Simulation summary

| formula | symmetry | theory | formation energy [eV/atom] |
|---|---|---|---|
| tetragonal Zn2AuMn | I-4m2, tetragonal | DFT-r2SCAN | -0.2 |
| triclinic Pt6Ni2Co | P-1, triclinic | DFT-r2SCAN | -0.1 |
| monoclinic BaYB2O6 | C2/c, monoclinic | DFT-r2SCAN | -2.9 |
| Ta4Nb3Ni6 | R-3m | DFT-r2SCAN | -0.2 |
| Ti2V5W5 | P3m1 | DFT-r2SCAN | 0.0 |
| LiBaCuAs2 | I-4m2 | DFT-r2SCAN | -0.8 |
| orthorhombic HfScMgS4 | Imma, orthorhombic | DFT-r2SCAN | -1.9 |
| ScMgZn3 | Cmcm | DFT-r2SCAN | -0.3 |